compound, case, method, remark, "infrared intensity I_⊥ (per cell, field perpendicular to the surface plane) [km/mol]"
"SiO2(101) (α-cristobalite, 4.9 single silanols/nm²)", "band of the antisymmetric Ga-O stretch of OH bonded to Ga (one mode per cell) at the reacting site before the step Ga-O-H* + HfCl4 → Ga-O-HfCl3* + HCl (earlier: GaMe3 binds at O-H and loses Me as CH4, then H2O replaces the grafted group's Me with OH, releasing CH4 (twice)), A_cell = 1.6 nm²", DFT-PBEsol, "not checked against measurements; another conformer than in r2SCAN+rVV10; less sure, as it couples to atoms that were held", 1.6